DFT results

DD-RSH-CAM predicts that a P interstitial in AlAs (remark: the guest may have taken a host atom's site) has a distance from the P atom to its nearest neighbour, Al (charge +3) of 2.42 Å.